Formula, Case, Functional, Remark, Result
a 5-atom Ta cluster on monolayer MoS2, lowest flat-lying form, r2SCAN+rVV10, -, "r_min(Ta-Ta) within the cluster 2.69 Å; minimum distance to surface S atoms 2.32 Å; Bader charge transfer from the cluster to the support (positive when the cluster loses electrons) 4.07 e; cluster net spin magnetic moment from Hirshfeld analysis 3.0 μB; metal–support adhesion energy of the whole cluster, with the free cluster held in its adsorbed shape (positive if bound) 10.62 eV"
W lattice-matched in-plane to an Ir(100) substrate, -, PBEsol, the same calculation in r2SCAN+rVV10 missed its lab check on wetting, "differential formation energy per atom of monolayer 1, unstrained bulk metal reference (wetting if negative) 0.24 eV; energy per atom to add ML 2, referenced to strain-free bulk metal 0.06 eV; energy per atom to add ML 3, referenced to strain-free bulk metal 0.49 eV; surface energy change Δγ at 1 ML, with the film metal referenced to its bulk 0.52 J m-2; energy released per atom on forming the first monolayer from free gas-phase atoms (positive if exothermic) 8.91 eV; burial energy per atom of the first monolayer, below the substrate's top layer -1.06 eV"
dissociative ionization of gaseous SnCl3(NC4H8) into SnCl2(NC4H8) + Cl⁺ + 2 e⁻ by electron impact, ligand: pyrrolidino, r2SCAN-D4//ωB97X-D3(BJ), not checked against measurements, thermodynamic threshold (T = 0 K) 16.01 eV
the reactant complex of the gas-phase ligand exchange SiH(CH3)3 + BH3 → SiH2(CH3)2 + BH2CH3, singlet, ωB97X-D3(BJ), -, "S_rel (298 K, 1 bar, separated reactants as zero) -132.8 J/(mol K); Si–B distance for the extra bond between the two reactants 2.23 Å; MBO(Si–B) for the additional bond between reactants 1 and 2 0.33; H–B distance for the extra bond between the two reactants 1.28 Å; MBO(H–B) for the additional bond between reactants 1 and 2 0.45; overall charge on the first reactant's atoms by Hirshfeld (stockholder) partitioning 0.25 e"
polar Pca2₁ orthorhombic HfO2, "+1% biaxial strain relative to the polar phase's (011) plane, lowest-energy orientation for this phase", r2SCAN+rVV10, not checked against measurements, total energy relative to the ferroelectric orthorhombic (Pca2_1) film 0.0 meV per formula unit
"hydroxylated hexagonal La2O3(0001), with 10.0 OH per nm²", "reaction O-Hf(NEtMe)3* + H2O → O-Hf(NEtMe)2(OH)* + HNEtMe (co-reactant's ligand exchange; following O-H* + Hf(NEtMe)4 → O-Hf(NEtMe)3* + HNEtMe; the grafted Hf is bonded to one O and one OH of the surface), 1.20 nm² cell", r2SCAN+rVV10, not checked against measurements, "E_ads of the unreacted molecule (negative = bound) -0.86 eV; E(separated products) − E(separated reactants) -0.61 eV; pre-desorption reaction energy, from separated reactants to adsorbed products -1.25 eV; energy needed to release the adsorbed product into the gas phase 0.63 eV"
the gas-phase dissociation SnCl2(PMe3) → SnCl(PMe3) + Cl, -, PBE0-D3(BJ)//ωB97X-D3(BJ), not checked against measurements, dissociation energy at 0 K 3.98 eV
clean TiC(100), "inhibitor layer of butanethiol (bound by BuSH → C4H9S* + H*), simulation cell cross-section 1.21 nm²", optB88-vdW//r2SCAN+rVV10, r2SCAN+rVV10 missed its lab check on layers' densities and losses, reaction energy per added molecule from 0 to 0.8 per nm² -1.45 eV; reaction energy per added molecule from 0.8 to 1.6 per nm² -1.42 eV; reaction energy per added molecule from 1.6 to 2.5 per nm² -1.17 eV; reaction energy per added molecule from 2.5 to 3.3 per nm² -0.82 eV
dissociation of AlCl(OH2)⁺ into AlCl⁺ and H2O in the gas phase, -, ωB97M-V//ωB97X-D3(BJ), not checked against measurements, dissociation energy (T = 0 K) 1.89 eV
p(2×2) asymmetric-dimer reconstruction of clean Si(100), "C atom (in C6H7; bonded to 3 C, and to Si of the surface) of reacted Pt(MeCp)Me3 (split into C8H13Pt (on Si) and CH3 (on Si)), 0.85 nm⁻² coverage", PBEsol ΔSCF on r2SCAN+rVV10 geometries, not checked against measurements; other products may be lower, core-level C 1s binding-energy shift (relative to C bonded to 3 C and Pt in gaseous Pt(MeCp)Me3) -0.80 eV
the reaction Ir(CH2CHCH2)(CO)2* → Ir(CO)2* + CH2CHCH2* on Ir(111), -, harmonic transition-state theory on rev-vdW-DF2, this method missed its lab check on barriers, "decadic logarithm of the forward rate coefficient in s⁻¹ at 200 °C 4.9; decadic logarithm of the forward rate coefficient in s⁻¹ at 300 °C 6.3; decadic logarithm of the forward rate coefficient in s⁻¹ at 400 °C 7.3; log₁₀(k_−1/s⁻¹), reverse step, per site with θ = 1 for each reacting adsorbate, T = 300 °C 5.3"
Si(OH)3–NHCH3 in an aqueous environment, "reactant state, dash marks the bond to be attacked", B3LYP-D4/C-PCM, -, distance between the central Si and the leaving N 1.690 Å